Simulation summary

r2SCAN's bands fitted to HSE06's (with spin-orbit coupling) run on tetragonal MgAg2GeTe4 (space group I-4), temperature: 600, bands: hse06, carriers: electrons, doping: 19 finished: bandgap of the input band structure (HSE06 with SOC) = 0.93 eV
r2SCAN+DMFT at 600 K with a fixed double counting, paramagnetic, with an assumed rate for phonons run on HoFeCo (space group Imma) finished: DMFT-calculated specific electrical resistance at 600 K = 126 μΩ cm
hybrid DFT (HSE06) run on Na2AlRhO4 (space group C2/m) finished: calculated energy gap = 3.7 eV
Boltzmann equation in the hybrid HSE06 run on orthorhombic MoZrN2 (space group Pnma) (remark: without scattering by electrons; metallic, and in good metals electrons carry most of the heat; the lattice part leaves out scattering by electrons, so may be too high) finished: κ_ph anisotropy ratio (max/min, 300 K, HSE06-BTE) = 1.93, HSE06 lattice thermal conductivity along the least conductive direction at 300 K = 6.06 W m-1 K-1, orientationally averaged κ_ph at T = 300 K from the BTE with HSE06 force constants = 7.98 W m-1 K-1
r2SCAN, Reuss's bound at 300 K run on WNi6Al (space group P4/mmm) finished: Reuss bulk modulus K_R at 300 K (r2SCAN) = 217.3 GPa
DFT (r2SCAN) run on monoclinic Zr5N6 (space group C2/m) finished: Fermi-surface variation of the superconducting energy gap Δ calculated with r2SCAN = 23 %, ξ_0 (clean limit, r2SCAN) = 39 nm, intrinsic London penetration depth calculated with r²SCAN = 58 nm, electron–phonon coupling constant times mean square phonon energy in r2SCAN = 1294 meV², logarithmic average phonon frequency ω_log in r2SCAN = 31.5 meV, depairing current density J_d of the defect-free crystal = 77 MA/cm²
HSE06 with spin-orbit coupling where it matters, at 300 K run on AgAsO2 (space group C2) finished: HSE06 hole DOS mass = 2.72 mₑ
Boltzmann equation in r2SCAN+rVV10 run on tetragonal BeCd4Te5 (space group I-4) finished: ratio of maximum to minimum directional lattice thermal conductivity at 300 K from the Boltzmann transport equation with the r2SCAN functional = 1.16, worst-direction phonon thermal conductivity k_ph at 300 K (Boltzmann transport, r2SCAN) = 3.26 W m-1 K-1, mean relative phonon linewidth at 300 K (dispersion-corrected r2SCAN) = 1.4 %, BTE-calculated mean phonon thermal conductivity κ_ph at 300 K using the r²SCAN functional = 3.62 W m-1 K-1
DFT-PBEsol run on CrB-type HfAl (space group Cmcm) finished: compression modulus = 123 GPa
DFT (r2SCAN) run on hexagonal Ga2Y (space group P6/mmm) finished: elastic shear modulus = 63 GPa, elastic modulus (E) = 151 GPa
r2SCANh, of the electrons alone, at long wavelengths run on monoclinic aluminum niobate (space group C2/m) finished: birefringence = 0.104, refractive index n = 1.936
DFT (r2SCAN) run on monoclinic In2Ba3P4 (space group C2/c), (101) facet finished: specific surface energy = 0.4 J/m2
hybrid DFT (HSE06) run on rhombohedral BiLuO3 (space group R3c) finished: HSE06 Fermi surface complexity factor for electrons = 2.7, smallest principal electron effective mass (HSE06) = 0.89 mₑ, m_e* (HSE06, heaviest direction) = 0.90 mₑ, minimum vertical separation between the two lowest conduction bands near the CBM (HSE06) = 0.27 eV, assured Fermi surface complexity factor for electrons from HSE06 = 2.7, assured m*_DOS,e (HSE06) = 1.71 mₑ
a photodiode's simulation (drift-diffusion, with HSE06's gap and AMSET on r2SCAN's bands) run on In2SeS2 (space group I41md) finished: photodiode cut-off frequency = 3.48 GHz, η × f_3dB = 3.48 GHz, photodiode saturation current density = 165.2 A/cm², QE at 355 nm = 100 %
hybrid DFT (HSE06) run on Cd2GeO4 (space group Pnma) finished: calculated energy gap = 3.1 eV [expt.: Cd2GeO4 (amorphous): optical gap 3.4 eV]
DFT (r2SCAN) run on GdPb (space group P4/mmm), (211) surface finished: specific surface energy = 0.8 J/m2